First-principles data

Q: What does DFT (PBEsol) give for the Ir-Rh-Cu compound Ir2RhCu (Pmm2, No. 25)?
A: The Poisson's ratio (Hill) is 0.294, the isotropic aggregate VP is 5.370 km/s, the shear sound speed (polycrystalline) is 2.900 km/s and the elastic Debye temperature θD is 406.3 K.

Task: estimate the DFT (PBEsol) result for the Ti-Au-Ga compound TiAuGa (F-43m, No. 216).
Answer: Poisson's ratio (Hill) 0.335, isotropic aggregate VP 4.567 km/s, shear sound speed (polycrystalline) 2.274 km/s and elastic Debye temperature θD 289.0 K